DFT results

Formula	Space group	Case	Method	Remark	Surface formation energy [J/m2]
trigonal CuZrPS	P3m1	(10-13) face	r2SCAN meta-GGA	may be polar	0.69
monoclinic Nb3TiHf2O9N3	P21	(113) face	r2SCAN meta-GGA	-	1.36